First-principles data

SrRuO₃/t-BaTiO₃ (P4mm)/SrRuO₃ (001) junction with SrO-terminated electrodes at zero bias (short circuit), single-domain TiO₂-terminated slab at -2.2% biaxial misfit strain, 17 cation layers thick, cubic perovskite SrRuO₃ constrained to the slab's in-plane lattice, abrupt contacts, polarization directed away from the contact where layer numbering starts by r²SCAN+rVV10 (remark: not checked against measurements) → out-of-plane polar cation-anion offset in cation plane 7 0.16 Å, out-of-plane polar cation-anion offset in cation plane 8 0.14 Å, out-of-plane polar cation-anion offset in cation plane 9 0.16 Å, out-of-plane polar cation-anion offset in cation plane 10 0.14 Å, out-of-plane polar cation-anion offset in cation plane 11 0.16 Å, out-of-plane polar cation-anion offset in cation plane 12 0.14 Å
a shorted capacitor of wurtzite Al0.67Sc0.33N (0001) between Ti-ended TiN(111) electrodes, 8 cation planes thick, ordered alloy with zigzag chains of the rarer cation, at +2% biaxial strain, rock-salt TiN strained to fit the film, abrupt single-domain model, planes counted from the interface that the polarization points away from by r²SCAN+rVV10 (remark: not checked against measurements) → out-of-plane polar cation-anion offset in cation plane 7 0.47 Å, out-of-plane polar cation-anion offset in cation plane 8 0.50 Å